Simulation summary

[r2SCAN+rVV10] I4/mmm Ca4Bi2O (001)/P42/mnm FeF2 (001): work of separation = 1.69 J/m², shortest interatomic distance across the interface = 2.27 angstrom, dipole potential step across the interface = 0.318 eV